Simulation summary

HSE06 predicts that (H₃O)SO₃Cl [Pnma] has a calculated band gap of 6.40 eV.